First-principles data

- gaseous AsH, name: arsenic monohydride: ωB97M-V//ωB97X-D3(BJ) adiabatic ionisation potential (AIP) 9.43 eV
- RuB2 (#59): optB88-vdW//rev-vdW-DF2 (remark: not checked against measurements; has imaginary modes) free energy of formation at 200 °C from harmonic phonons -0.261 eV per atom, free energy of formation at 300 °C from harmonic phonons -0.263 eV per atom, free energy of formation at 400 °C from harmonic phonons -0.264 eV per atom
- a shorted capacitor of tetragonal (P4mm) BaTiO3 (001) between TiC(001) electrodes, 17 cation planes thick, ending in TiO2, rock-salt TiC strained to fit the film, abrupt single-domain model: PBEsol with a finer k-mesh on r2SCAN+rVV10 geometries (remark: the same calculation in r2SCAN+rVV10 missed its lab check; the electrode is strained by up to 8.2%; carriers spilled into the film in r2SCAN+rVV10, so barriers and fields reflect a pinned band edge, not the interface; includes any change in the interface's bonding) change in electron Schottky barrier height on polarization reversal (P away from minus toward the electrode) 0.80 eV
- amorphous HfO2 with 6.7 OH per nm², dimethylbis(methylcyclopentadienyl)hafnium adsorbed on a full inhibitor layer of acetic acid (bound by AcOH + OH* → C2H3O2* + H2O; 6.7 per nm²), 1.19 nm² cell: transition-state theory on ωB97M-V//r2SCAN+rVV10 (remark: not checked against measurements; one patch of a glass that a learned potential made; with estimated vibrations) Arrhenius activation energy for molecular desorption (250 °C) 0.88 eV, base-10 logarithm of the rate constant for desorption of the intact molecule in s⁻¹ at 150 °C 7.8, base-10 logarithm of the rate constant for desorption of the intact molecule in s⁻¹ at 250 °C 9.9, base-10 logarithm of the rate constant for desorption of the intact molecule in s⁻¹ at 350 °C 11.2
- an N vacancy near the interface of Si3N4 on the polar faces of Al0.25Ga0.75N, 2.3 Å into the amorphous Si3N4 from interface 2, the N face, (000-1), of Al0.25Ga0.75N against Si3N4, at a site bonded to 3 Si: HSE (remark: one site in one model; one charge is only metastable; the glass itself may hold the carrier; the defect moves or rebonds away from this site; not converged with the cell's size; this method missed its lab check; includes rebonding) ε_vert(-3→-2) − E_VBM(Al0.25Ga0.75N) 2.86 eV, E_rel (q: -3 → -2, after the vertical transition) 1.20 eV, mass-weighted structural difference between the equilibrium geometries in charge states -2 and -3 2.8 amu^½ Å
- pseudomorphic V on Co(0001), 3 monolayers: r2SCAN+rVV10 work function Φ 5.68 eV, d_min(first layer–Co_sub) 2.60 Å, net Bader charge per atom of the first layer 0.23 e, abs(μ_spin) per atom (Hirshfeld, top layer) 0.01 μB, d-band center of the top layer relative to the Fermi level 0.73 eV
- B substituting for Si at the coincidence interface of Si-terminated NiSi2(111) with Ti-terminated TiN(111), substituting on the most open Si site, one solute atom per 0.88 nm², matched at 7:12 surface cells, rotated by 10.9°, TiN strained by -2.8% and -2.8%: r²SCAN (remark: not checked against measurements; an idealized interface, with no sites tried inside the TiN) segregation energy relative to a substitutional site in bulk NiSi2 (negative = favorable segregation) 0.32 eV
- β-Si3N4(0001) (NH2: 6.0 nm⁻², NH: 6.0 nm⁻²), band of the bend of NH bonded to two Si (the 2nd highest in wavenumber of 4 such; one mode per cell) at the reacting site before the step N-HfCl3* + NH3 → N-HfCl2(NH2)* + HCl (earlier: HfCl4 binds at N-H and loses Cl as HCl), supercell cross-section 1.5 nm²: GGA-PBEsol (remark: such values missed their lab check in r2SCAN+rVV10) harmonic frequency ω 1120 cm⁻¹